Calculated properties

We ran HSE06 on r²SCAN geometries on a Ga atom (bonded to 5 O at 1.91 to 1.98 Å) in amorphous In-Ga oxide (In:Ga = 1:5) (defect-free, quenched sample 5) (remark: such values missed their lab check; a learned potential made the glass) and found that its ⁷¹Ga QCC (C_Q) is 16.9 MHz.
We ran HSE06 on r²SCAN geometries on a Ga atom (bonded to 5 O; 2.48 Å from the defect) at interstitial H (charge +1; as a hydroxyl; nearest metals Ga at 2.5 Å, In at 2.7 Å, Ga at 2.9 Å, In at 3.1 Å and Zn at 3.1 Å) in amorphous phase of InGaZnO4 (3 K/ps quench) (remark: such values missed their lab check; a learned potential made the glass) and found that its ⁷¹Ga QCC (C_Q) is 11.3 MHz.
We ran DFT-r2SCAN on a Ga atom (bonded to 5 O at 1.82 to 2.28 Å) in amorphous GaZnO_x (Ga/Zn = 1/1) (melt-quench model no. 3, without defects) (remark: such values missed their lab check; a learned potential made the glass) and found that its ⁷¹Ga QCC (C_Q) is -29.5 MHz and its electric-field-gradient (EFG) asymmetry η is 0.55.
We ran HSE06 on r²SCAN geometries on a Ga atom (bonded to 4 O; 3.93 Å from the defect) at interstitial H (charge -1; as a hydroxyl; nearest metals Ga at 2.4 Å, Ga at 2.5 Å, Ga at 2.5 Å, Ga at 2.7 Å and Ga at 2.9 Å) in amorphous GaZnO_x (Ga/Zn = 5/1) (remark: such values missed their lab check; a learned potential made the glass; metals trap two of the electrons; includes a lasting rearrangement of the glass) and found that its ⁷¹Ga QCC (C_Q) is -10.9 MHz.
We ran LAK on r²SCAN geometries on a Ga atom (bonded to 4 O; 4.00 Å from the defect) at interstitial H (charge +1; as a hydroxyl; nearest metals Ga at 2.3 Å, Zn at 2.5 Å, Zn at 2.5 Å, Ga at 2.9 Å and Ga at 3.1 Å) in amorphous GaZnO_x (Ga/Zn = 2/1) (remark: such values missed their lab check; a learned potential made the glass) and found that its ⁷¹Ga QCC (C_Q) is -10.6 MHz.
When a Ga atom (bonded to 5 O; 3.43 Å from the defect) at interstitial H (charge -1; as H on metal; nearest metals Ga at 1.6 Å, Ga at 1.8 Å, Ga at 2.8 Å, Ga at 2.9 Å and Ga at 3.0 Å) in amorphous Ga2O3 is calculated with HSE06 on r²SCAN geometries (remark: such values missed their lab check; a learned potential made the glass; usually not the lowest form at this charge), the ⁷¹Ga QCC (C_Q) is -15.9 MHz.
We ran HSE06 on r²SCAN geometries on a Ga atom (bonded to 5 O; 3.81 Å from the defect) at an O vacancy holding one H (charge +1; as H on metal; the missing O was bonded to 4 In; nearest metals In at 2.0 Å, In at 2.2 Å, In at 2.3 Å, In at 2.6 Å and In at 3.6 Å) in amorphous In-Ga oxide (In:Ga = 2:1) (remark: such values missed their lab check; a learned potential made the glass; the sign means little, as η is near 1) and found that its ⁷¹Ga QCC (C_Q) is -7.3 MHz.
When a Ga atom (bonded to 4 O at 1.82 to 1.88 Å) in amorphous GaZnO_x (Ga/Zn = 1/2) (melt-quench model no. 6, without defects) is calculated with DFT-r2SCAN (remark: such values missed their lab check; a learned potential made the glass), the ⁷¹Ga QCC (C_Q) is -7.3 MHz and the electric-field-gradient (EFG) asymmetry η is 0.34.
We ran HSE06 on r²SCAN geometries on a Ga atom (bonded to 4 O; 3.84 Å from the defect) at an O vacancy holding one H (charge +1; as H on metal; the missing O was bonded to 3 Ga; nearest metals Ga at 1.6 Å, Ga at 2.8 Å, Ga at 2.9 Å, In at 3.1 Å and Ga at 3.5 Å) in amorphous InGaO_x (In/Ga = 1/2) (remark: such values missed their lab check; a learned potential made the glass) and found that its ⁷¹Ga QCC (C_Q) is 22.7 MHz.
When a Ga atom (bonded to 5 O; 3.65 Å from the defect) at an O vacancy holding one H (charge -1; as H on metal; the missing O was bonded to 1 In and 2 Ga; nearest metals Ga at 1.9 Å, In at 2.0 Å, Ga at 2.5 Å, Zn at 2.7 Å and In at 3.1 Å) in amorphous In-Ga-Zn oxide (In:Ga:Zn = 1:2:1) is calculated with LAK on r²SCAN geometries (remark: such values missed their lab check; a learned potential made the glass; metals trap two of the electrons, and in HSE06 such forms are almost never as stable as charge +1; includes a lasting rearrangement of the glass), the ⁷¹Ga QCC (C_Q) is -9.2 MHz.
When a Ga atom (bonded to 4 O at 1.81 to 1.90 Å) in amorphous InGaO_x (In/Ga = 1/1) (melt-quench model no. 5, without defects) is calculated with HSE06 on r²SCAN geometries (remark: such values missed their lab check; a learned potential made the glass; the sign means little, as η is near 1), the ⁷¹Ga QCC (C_Q) is -13.8 MHz.
We ran LAK on r²SCAN geometries on a Ga atom (bonded to 4 O; 2.70 Å from the defect) at interstitial H (charge -1; as a hydroxyl; nearest metals Zn at 2.5 Å, Ga at 2.7 Å, In at 2.7 Å, Zn at 2.7 Å and In at 2.9 Å) in amorphous In-Ga-Zn oxide (In:Ga:Zn = 3:1:1) (remark: such values missed their lab check; a learned potential made the glass; it may ionize in a larger cell; metals trap two of the electrons, and in HSE06 such forms are almost never as stable as charge +1; the sign means little, as η is near 1) and found that its ⁷¹Ga QCC (C_Q) is -11.4 MHz.